{"formula": "In5P3As2", "sg": "R3m", "case": "-1.2% biaxial strain in the (0001) plane", "xc": "DFT (PBEsol)", "mean atomic volume [Å³/atom]": 26.1}
{"formula": "rhombohedral ZnCaSeTe", "sg": "R3m", "xc": "DFT (PBEsol)", "formation energy [eV atom⁻¹]": -0.97}